Relaxed structures from a DFT study of CH3OH adsorbed on Ru(10-15) precovered with 8.9 CO per nm²

They can include metastable forms and reference structures, such as a clean host or a free molecule. Learned potentials proposed many of the starting structures, and made any amorphous part.

A slab (C13H4O13Ru80), relaxed in rev-vdW-DF2 with the first 40 atoms held:
110
Lattice="12.5651 0 0 -1.1695 10.7792 0 0 0 25" pbc="T T F"
Ru 6.883 0.747 6
Ru 6.591 3.442 6
Ru 6.299 6.136 6
Ru 6.006 8.831 6
Ru 0.308 0.034 6.134
Ru 0.016 2.728 6.134
Ru -0.276 5.423 6.134
Ru -0.569 8.118 6.134
Ru 4.544 1.856 6.803
Ru 4.252 4.551 6.803
Ru 3.96 7.246 6.803
Ru 3.667 9.941 6.803
Ru 10.535 1.143 6.937
Ru 10.242 3.838 6.937
Ru 9.95 6.533 6.937
Ru 9.657 9.227 6.937
Ru 2.498 0.271 7.607
Ru 2.205 2.966 7.607
Ru 1.913 5.661 7.607
Ru 1.621 8.355 7.607
Ru 8.196 2.252 7.741
Ru 7.903 4.947 7.741
Ru 7.611 7.642 7.741
Ru 7.318 10.337 7.741
Ru 0.159 1.381 8.411
Ru -0.134 4.075 8.411
Ru -0.426 6.77 8.411
Ru -0.718 9.465 8.411
Ru 6.149 0.667 8.544
Ru 5.857 3.362 8.544
Ru 5.564 6.057 8.544
Ru 5.272 8.752 8.544
Ru 10.385 2.49 9.214
Ru 10.092 5.185 9.214
Ru 9.8 7.88 9.214
Ru 9.508 10.574 9.214
Ru 3.81 1.777 9.348
Ru 3.518 4.471 9.348
Ru 3.225 7.166 9.348
Ru 2.933 9.861 9.348
Ru 8.346 0.904 10.021
Ru 8.042 3.602 9.997
Ru 7.757 6.296 9.993
Ru 7.461 8.986 10.005
Ru 1.751 0.193 10.121
Ru 1.468 2.881 10.128
Ru 1.173 5.577 10.114
Ru 0.886 8.277 10.117
Ru 6.01 2.003 10.783
Ru 5.707 4.702 10.76
Ru 5.408 7.422 10.758
Ru 5.136 10.104 10.782
Ru 11.978 1.301 10.926
Ru 11.656 3.999 10.895
Ru 11.387 6.684 10.918
Ru 11.075 9.37 10.899
Ru 3.909 0.422 11.578
Ru 3.623 3.121 11.628
Ru 3.342 5.825 11.573
Ru 3.057 8.508 11.629
Ru 9.639 2.412 11.679
Ru 9.343 5.098 11.692
Ru 9.049 7.802 11.7
Ru 8.755 10.489 11.699
Ru 1.635 1.532 12.322
Ru 1.277 4.204 12.438
Ru 1.051 6.932 12.411
Ru 0.683 9.636 12.435
Ru 7.597 0.833 12.527
Ru 7.294 3.526 12.454
Ru 7.031 6.228 12.543
Ru 6.717 8.921 12.465
Ru 11.831 2.623 13.185
Ru 11.488 5.334 13.215
Ru 11.216 8.021 13.205
Ru 10.938 10.753 13.193
Ru 5.258 1.968 13.303
Ru 5.005 4.605 13.296
Ru 4.699 7.34 13.339
Ru 4.4 9.993 13.336
C 10.534 3.862 14.248
C 1.66 3.9 14.285
C 1.491 7.026 14.268
C 0.829 9.991 14.31
C 7.606 6.316 14.357
C 10.036 9.255 14.362
O 8.483 1.14 14.541
C 11.71 1.267 14.742
H 8.799 2.062 14.689
C 5.828 3.322 14.722
C 5.08 0.577 14.796
C 4.598 5.929 14.823
C 11.02 6.62 14.751
C 4.847 8.71 14.872
O 9.667 3.687 15.044
O 9.264 9.196 15.244
O 1.902 3.73 15.402
O 1.693 7.084 15.402
O 0.942 10.166 15.447
O 7.897 6.359 15.47
H 6.934 10.257 15.704
C 8.208 0.554 15.847
O 6.32 3.392 15.79
O 4.74 0.585 15.92
O 11.559 1.273 15.905
O 10.852 6.618 15.908
O 4.334 5.822 15.959
O 5.048 8.709 16.03
H 7.297 0.985 16.279
H 9.073 0.755 16.492

A slab (C13H4O13Ru80), relaxed in rev-vdW-DF2 with the first 40 atoms held:
110
Lattice="12.5651 0 0 -1.1695 10.7792 0 0 0 25" pbc="T T F"
Ru 6.883 0.747 6
Ru 6.591 3.442 6
Ru 6.299 6.136 6
Ru 6.006 8.831 6
Ru 0.308 0.034 6.134
Ru 0.016 2.728 6.134
Ru -0.276 5.423 6.134
Ru -0.569 8.118 6.134
Ru 4.544 1.856 6.803
Ru 4.252 4.551 6.803
Ru 3.96 7.246 6.803
Ru 3.667 9.941 6.803
Ru 10.535 1.143 6.937
Ru 10.242 3.838 6.937
Ru 9.95 6.533 6.937
Ru 9.657 9.227 6.937
Ru 2.498 0.271 7.607
Ru 2.205 2.966 7.607
Ru 1.913 5.661 7.607
Ru 1.621 8.355 7.607
Ru 8.196 2.252 7.741
Ru 7.903 4.947 7.741
Ru 7.611 7.642 7.741
Ru 7.318 10.337 7.741
Ru 0.159 1.381 8.411
Ru -0.134 4.075 8.411
Ru -0.426 6.77 8.411
Ru -0.718 9.465 8.411
Ru 6.149 0.667 8.544
Ru 5.857 3.362 8.544
Ru 5.564 6.057 8.544
Ru 5.272 8.752 8.544
Ru 10.385 2.49 9.214
Ru 10.092 5.185 9.214
Ru 9.8 7.88 9.214
Ru 9.508 10.574 9.214
Ru 3.81 1.777 9.348
Ru 3.518 4.471 9.348
Ru 3.225 7.166 9.348
Ru 2.933 9.861 9.348
Ru 8.34 0.906 9.988
Ru 8.046 3.6 10.003
Ru 7.757 6.295 9.993
Ru 7.46 8.989 10.002
Ru 1.755 0.198 10.12
Ru 1.47 2.879 10.125
Ru 1.171 5.574 10.11
Ru 0.885 8.279 10.115
Ru 5.996 2.023 10.764
Ru 5.711 4.702 10.769
Ru 5.415 7.411 10.77
Ru 5.124 10.089 10.764
Ru 11.98 1.302 10.916
Ru 11.677 3.993 10.931
Ru 11.387 6.688 10.9
Ru 11.092 9.383 10.931
Ru 3.916 0.432 11.569
Ru 3.629 3.114 11.633
Ru 3.34 5.817 11.575
Ru 3.053 8.512 11.64
Ru 9.633 2.406 11.698
Ru 9.34 5.104 11.695
Ru 9.046 7.795 11.695
Ru 8.755 10.495 11.699
Ru 1.607 1.535 12.33
Ru 1.284 4.205 12.438
Ru 1.061 6.931 12.396
Ru 0.69 9.64 12.432
Ru 7.627 0.828 12.548
Ru 7.309 3.519 12.462
Ru 7.049 6.217 12.544
Ru 6.724 8.913 12.463
Ru 10.919 10.764 13.149
Ru 11.813 2.609 13.15
Ru 11.486 5.34 13.221
Ru 11.195 8.02 13.22
Ru 5.267 1.964 13.313
Ru 5.005 4.601 13.314
Ru 4.716 7.354 13.327
Ru 4.413 9.991 13.314
C 1.558 7.05 14.236
C 8.358 0.913 14.268
C 1.698 3.964 14.276
C 7.696 6.284 14.335
C 0.874 9.977 14.294
C 10.662 4.059 14.429
C 10.08 9.098 14.399
C 5.152 0.572 14.808
C 5.798 3.338 14.752
C 4.685 5.95 14.831
C 11.201 6.672 14.795
C 5.191 8.759 14.771
O 11.574 1.259 14.98
H 10.615 1.152 15.221
O 8.827 0.968 15.335
O 9.371 9.259 15.323
O 10.015 3.747 15.36
O 1.933 3.82 15.402
O 8.043 6.319 15.433
O 1.795 7.118 15.364
O 0.99 10.152 15.435
O 6.276 3.383 15.826
O 4.875 0.535 15.948
O 5.651 8.814 15.851
H 0.82 1.523 15.952
O 4.474 5.912 15.984
O 11.13 6.665 15.965
C 12.339 1.376 16.231
H 12.214 0.447 16.8
H 11.957 2.242 16.786

A slab (C13H4O13Ru80), relaxed in rev-vdW-DF2 with the first 40 atoms held:
110
Lattice="12.5651 0 0 -1.1695 10.7792 0 0 0 25" pbc="T T F"
Ru 6.883 0.747 6
Ru 6.591 3.442 6
Ru 6.299 6.136 6
Ru 6.006 8.831 6
Ru 0.308 0.034 6.134
Ru 0.016 2.728 6.134
Ru -0.276 5.423 6.134
Ru -0.569 8.118 6.134
Ru 4.544 1.856 6.803
Ru 4.252 4.551 6.803
Ru 3.96 7.246 6.803
Ru 3.667 9.941 6.803
Ru 10.535 1.143 6.937
Ru 10.242 3.838 6.937
Ru 9.95 6.533 6.937
Ru 9.657 9.227 6.937
Ru 2.498 0.271 7.607
Ru 2.205 2.966 7.607
Ru 1.913 5.661 7.607
Ru 1.621 8.355 7.607
Ru 8.196 2.252 7.741
Ru 7.903 4.947 7.741
Ru 7.611 7.642 7.741
Ru 7.318 10.337 7.741
Ru 0.159 1.381 8.411
Ru -0.134 4.075 8.411
Ru -0.426 6.77 8.411
Ru -0.718 9.465 8.411
Ru 6.149 0.667 8.544
Ru 5.857 3.362 8.544
Ru 5.564 6.057 8.544
Ru 5.272 8.752 8.544
Ru 10.385 2.49 9.214
Ru 10.092 5.185 9.214
Ru 9.8 7.88 9.214
Ru 9.508 10.574 9.214
Ru 3.81 1.777 9.348
Ru 3.518 4.471 9.348
Ru 3.225 7.166 9.348
Ru 2.933 9.861 9.348
Ru 8.337 0.905 10.027
Ru 8.05 3.596 10.003
Ru 7.745 6.292 9.997
Ru 7.469 8.991 10.006
Ru 1.764 0.199 10.107
Ru 1.465 2.883 10.126
Ru 1.178 5.577 10.119
Ru 0.878 8.273 10.11
Ru 6.004 2.014 10.751
Ru 5.702 4.725 10.761
Ru 5.41 7.384 10.77
Ru 5.121 10.101 10.757
Ru 11.983 1.295 10.938
Ru 11.371 6.696 10.891
Ru 11.686 3.993 10.96
Ru 11.096 9.389 10.955
Ru 3.935 0.418 11.624
Ru 3.612 3.127 11.567
Ru 3.341 5.823 11.637
Ru 3.05 8.497 11.577
Ru 9.332 5.1 11.684
Ru 9.038 7.787 11.686
Ru 9.634 2.42 11.782
Ru 8.771 10.487 11.782
Ru 1.627 1.554 12.313
Ru 1.317 4.192 12.323
Ru 1.005 6.906 12.419
Ru 0.752 9.65 12.418
Ru 7.552 0.818 12.528
Ru 7.271 3.544 12.545
Ru 7.012 6.213 12.462
Ru 6.706 8.879 12.544
Ru 11.979 2.672 13.17
Ru 11.512 5.315 13.201
Ru 11.166 8.053 13.225
Ru 11.067 10.771 13.164
Ru 5.229 1.891 13.299
Ru 4.929 4.654 13.326
Ru 4.69 7.292 13.348
Ru 4.388 10.039 13.329
C 9.448 1.028 13.364
C 10.198 6.564 14.262
C 1.317 6.661 14.287
C 1.194 9.841 14.256
C 7.742 3.654 14.391
C 7.257 8.87 14.371
O 9.612 1.051 14.573
C 4.426 3.218 14.678
C 5.887 0.675 14.819
C 11.348 4.173 14.75
C 4.242 8.625 14.836
C 10.767 9.113 14.774
C 5.224 5.974 14.863
O 12.151 1.345 15.019
O 9.39 6.439 15.108
H 11.223 1.241 15.359
O 1.531 6.537 15.418
O 1.388 9.957 15.391
O 8.01 3.693 15.51
O 7.551 8.884 15.484
H 1.522 1.723 15.636
O 3.852 3.1 15.7
O 6.231 0.731 15.941
O 11.117 3.916 15.871
O 10.518 9.379 15.887
O 5.532 5.994 15.995
O 3.954 8.613 15.972
C 0.555 1.518 16.107
H 0.591 0.592 16.692
H 0.238 2.368 16.721

A slab (C13H4O13Ru80), relaxed in rev-vdW-DF2 with the first 40 atoms held:
110
Lattice="12.5651 0 0 -1.1695 10.7792 0 0 0 25" pbc="T T F"
Ru 6.883 0.747 6
Ru 6.591 3.442 6
Ru 6.299 6.136 6
Ru 6.006 8.831 6
Ru 0.308 0.034 6.134
Ru 0.016 2.728 6.134
Ru -0.276 5.423 6.134
Ru -0.569 8.118 6.134
Ru 4.544 1.856 6.803
Ru 4.252 4.551 6.803
Ru 3.96 7.246 6.803
Ru 3.667 9.941 6.803
Ru 10.535 1.143 6.937
Ru 10.242 3.838 6.937
Ru 9.95 6.533 6.937
Ru 9.657 9.227 6.937
Ru 2.498 0.271 7.607
Ru 2.205 2.966 7.607
Ru 1.913 5.661 7.607
Ru 1.621 8.355 7.607
Ru 8.196 2.252 7.741
Ru 7.903 4.947 7.741
Ru 7.611 7.642 7.741
Ru 7.318 10.337 7.741
Ru 0.159 1.381 8.411
Ru -0.134 4.075 8.411
Ru -0.426 6.77 8.411
Ru -0.718 9.465 8.411
Ru 6.149 0.667 8.544
Ru 5.857 3.362 8.544
Ru 5.564 6.057 8.544
Ru 5.272 8.752 8.544
Ru 10.385 2.49 9.214
Ru 10.092 5.185 9.214
Ru 9.8 7.88 9.214
Ru 9.508 10.574 9.214
Ru 3.81 1.777 9.348
Ru 3.518 4.471 9.348
Ru 3.225 7.166 9.348
Ru 2.933 9.861 9.348
Ru 8.348 0.902 10.02
Ru 8.039 3.6 9.991
Ru 7.757 6.296 9.992
Ru 7.464 8.984 10.007
Ru 1.756 0.188 10.118
Ru 1.47 2.89 10.117
Ru 1.172 5.587 10.116
Ru 0.888 8.272 10.12
Ru 6.014 2.005 10.793
Ru 5.695 4.701 10.775
Ru 5.407 7.42 10.755
Ru 5.132 10.103 10.794
Ru 11.968 1.295 10.919
Ru 11.653 3.991 10.89
Ru 11.394 6.69 10.921
Ru 11.074 9.38 10.9
Ru 3.925 0.408 11.575
Ru 3.325 5.815 11.582
Ru 3.048 8.508 11.635
Ru 9.635 2.414 11.676
Ru 3.623 3.12 11.679
Ru 9.342 5.104 11.685
Ru 9.056 7.797 11.697
Ru 8.766 10.48 11.692
Ru 1.56 1.535 12.342
Ru 1.044 6.939 12.321
Ru 1.231 4.268 12.415
Ru 0.692 9.593 12.435
Ru 7.642 0.808 12.532
Ru 7.325 3.542 12.456
Ru 7.032 6.225 12.543
Ru 6.711 8.919 12.467
Ru 11.805 2.631 13.181
Ru 11.485 5.345 13.205
Ru 11.243 8.024 13.2
Ru 10.932 10.736 13.2
Ru 5.053 4.619 13.324
Ru 4.665 7.319 13.338
Ru 4.441 9.967 13.349
Ru 5.342 1.936 13.354
C 3.397 2.098 13.572
O 2.47 1.845 14.332
C 10.561 3.888 14.299
C 1.403 4.531 14.306
C 7.672 6.365 14.332
C 1.045 9.5 14.31
C 10.132 9.263 14.447
O 8.584 1.096 14.536
C 11.75 1.273 14.748
H 8.848 2.032 14.684
C 6.08 3.387 14.654
C 4.562 5.942 14.831
C 11.23 6.641 14.773
C 5.251 0.581 14.872
C 4.927 8.655 14.864
O 9.729 3.719 15.127
O 1.548 4.665 15.444
O 8.01 6.436 15.431
O 9.419 9.18 15.373
O 1.262 9.444 15.443
O 6.629 3.464 15.696
H 7.003 10.217 15.695
C 8.332 0.506 15.845
O 11.64 1.294 15.916
O 11.189 6.658 15.942
O 4.944 0.519 16.001
O 4.287 5.803 15.962
O 5.183 8.664 16.011
H 7.459 0.971 16.317
H 9.228 0.661 16.46

A slab (C12O12Ru80), relaxed in rev-vdW-DF2 with the first 40 atoms held:
104
Lattice="12.5651 0 0 -1.1695 10.7792 0 0 0 25" pbc="T T F"
Ru 6.883 0.747 6
Ru 6.591 3.442 6
Ru 6.299 6.136 6
Ru 6.006 8.831 6
Ru 0.308 0.034 6.134
Ru 0.016 2.728 6.134
Ru -0.276 5.423 6.134
Ru -0.569 8.118 6.134
Ru 4.544 1.856 6.803
Ru 4.252 4.551 6.803
Ru 3.96 7.246 6.803
Ru 3.667 9.941 6.803
Ru 10.535 1.143 6.937
Ru 10.242 3.838 6.937
Ru 9.95 6.533 6.937
Ru 9.657 9.227 6.937
Ru 2.498 0.271 7.607
Ru 2.205 2.966 7.607
Ru 1.913 5.661 7.607
Ru 1.621 8.355 7.607
Ru 8.196 2.252 7.741
Ru 7.903 4.947 7.741
Ru 7.611 7.642 7.741
Ru 7.318 10.337 7.741
Ru 0.159 1.381 8.411
Ru -0.134 4.075 8.411
Ru -0.426 6.77 8.411
Ru -0.718 9.465 8.411
Ru 6.149 0.667 8.544
Ru 5.857 3.362 8.544
Ru 5.564 6.057 8.544
Ru 5.272 8.752 8.544
Ru 10.385 2.49 9.214
Ru 10.092 5.185 9.214
Ru 9.8 7.88 9.214
Ru 9.508 10.574 9.214
Ru 3.81 1.777 9.348
Ru 3.518 4.471 9.348
Ru 3.225 7.166 9.348
Ru 2.933 9.861 9.348
Ru 8.318 0.903 10.012
Ru 8.037 3.602 9.992
Ru 7.745 6.293 9.994
Ru 7.458 8.985 9.995
Ru 1.762 0.198 10.115
Ru 1.463 2.884 10.133
Ru 1.18 5.577 10.124
Ru 0.881 8.276 10.117
Ru 6.005 2.012 10.767
Ru 5.7 4.725 10.762
Ru 5.404 7.383 10.771
Ru 5.122 10.107 10.773
Ru 11.976 1.291 10.916
Ru 11.377 6.694 10.893
Ru 11.098 9.391 10.94
Ru 11.69 3.992 10.954
Ru 3.93 0.42 11.639
Ru 3.604 3.124 11.581
Ru 3.345 5.831 11.642
Ru 3.058 8.5 11.58
Ru 9.637 2.453 11.714
Ru 9.332 5.1 11.685
Ru 9.04 7.791 11.686
Ru 8.776 10.46 11.714
Ru 1.57 1.558 12.332
Ru 1.297 4.196 12.34
Ru 0.996 6.911 12.422
Ru 0.726 9.668 12.44
Ru 7.283 3.554 12.543
Ru 7.023 6.215 12.46
Ru 6.719 8.875 12.542
Ru 7.645 0.831 12.577
C 9.599 1.048 13.212
Ru 11.91 2.64 13.17
Ru 11.524 5.317 13.208
Ru 11.169 8.042 13.229
Ru 10.993 10.774 13.169
Ru 5.261 1.89 13.295
Ru 4.939 4.658 13.323
Ru 4.415 10.052 13.324
Ru 4.704 7.297 13.35
O 10.465 1.142 14.165
C 1.334 6.749 14.296
C 1.189 10.012 14.259
C 7.839 3.644 14.368
C 10.279 6.555 14.352
C 7.316 8.894 14.355
C 4.468 3.217 14.688
C 6.051 0.691 14.777
C 11.537 4.14 14.774
C 4.254 8.632 14.832
C 10.835 9.152 14.782
C 5.252 5.983 14.86
O 9.513 6.435 15.233
O 1.547 6.666 15.428
O 1.411 10.211 15.376
O 8.167 3.672 15.471
O 7.645 8.925 15.458
O 3.922 3.086 15.718
O 6.448 0.75 15.88
O 11.476 3.851 15.903
O 10.665 9.477 15.889
O 5.573 5.998 15.987
O 3.952 8.65 15.963
